Calculated properties

MoNi$_{2}$ in P6/mmm; MACE-MPA-0 (machine-learned potential); bulk modulus: 260 GPa
CuMnPd$_{4}$ in P$\bar{1}$; MACE-MPA-0 (machine-learned potential); bulk modulus: 142 GPa
Cs2RbCd12As9 in Cmmm; PET-MAD-S 1.6 (machine-learned potential); bulk modulus: 30 GPa
Zr8Zn2GaPd in P422; PET-OMat-S (machine-learned potential); bulk modulus: 97 GPa
TaW2Ti4V2 in C2/m; PBEsol; bulk modulus: 172 GPa
Fe$_{2}$Pt$_{7}$ in Fmmm; PBEsol; bulk modulus: 259 GPa
Ge$_{2}$LaPt$_{2}$Zr in P$\bar{3}$m1; MACE-MPA-0 (machine-learned potential); bulk modulus: 105 GPa
Mg$_{4}$S$_{5}$Zn in R3m, constrained to the Mg$_{4}$ZnSe$_{5}$ lattice; PET-OMAD-S (machine-learned potential); bulk modulus: 32 GPa
GeMnRhZr in F$\bar{4}$3m, constrained to the TiMnRhGe lattice; BEEF-vdW; bulk modulus: 286 GPa
ZrV3C2N2 in P-6m2; PET-OMat-S (machine-learned potential); bulk modulus: 274 GPa
AgZn5 in P4/mmm; PBEsol; bulk modulus: 96 GPa
NbAuGa in P63/mmc; PBEsol; bulk modulus: 176 GPa
Co$_{2}$P in Fm$\bar{3}$m; PBEsol; bulk modulus: 248 GPa
Ba$_{4}$BrGeITe in Imma, Imma configuration, 100% heteroatomic pairs; SevenNet-l3i5 (machine-learned potential); bulk modulus: 22 GPa
CrCo2 in Pnma, on the lattice of CrRh2; PBEsol (remark: doubtful: the cells may be in different spin or electronic states, so their differences needn't come from the stated change); bulk modulus: 14 GPa
HgMgSeTe in P$\bar{4}$m2; PET-OMat-S (machine-learned potential); bulk modulus: 39 GPa
Rh2Ga2Sn in P-3m1; PBEsol; bulk modulus: 137 GPa
BaPt in P6$_{3}$/mmc; WC; bulk modulus: 67 GPa
AsPTa in P2/c; PET-MAD-S 1.6 (machine-learned potential); bulk modulus: 132 GPa
RbTlLi2Cd2Te4 in C222; PBEsol; bulk modulus: 24 GPa
Mg$_{2}$O$_{6}$PY in R3; SevenNet-l3i5 (machine-learned potential); bulk modulus: 160 GPa
PbTe in Cmcm; r2SCAN; bulk modulus: 41 GPa [observed: PbTe (NaCl-type, Fm-3m): bulk modulus = 38.9 GPa (298 K, X-ray diffraction)]
Au$_{2}$PtSc$_{3}$ in P4/mmm; PBEsol; bulk modulus: 127 GPa
WCoNiCu in Pmmm; PBEsol; bulk modulus: 256 GPa
Ag$_{2}$PdSn$_{4}$ in C2/m; HSE06; bulk modulus: 73 GPa
CuCoPtPd in Pmmm; EAM (force field); bulk modulus: 199 GPa
As$_{4}$CoNiV$_{2}$ in P$\bar{3}$m1; SevenNet-l3i5 (machine-learned potential); bulk modulus: 156 GPa
KLuO$_{2}$ in P6$_{3}$/mmc; MACE-MPA-0 (machine-learned potential); bulk modulus: 86 GPa
AlHfPd$_{6}$ in P4/mmm; PET-OMat-S (machine-learned potential); bulk modulus: 166 GPa
CdPb$_{4}$S$_{5}$ in I4/mmm; MACE-MPA-0 (machine-learned potential); bulk modulus: 40 GPa
AgAuCs$_{2}$Se$_{2}$ in P$\bar{6}$m2; r2SCAN; bulk modulus: 33 GPa
Li$_{6}$W in Fm$\bar{3}$m; PET-OMAD-S (machine-learned potential); bulk modulus: 25 GPa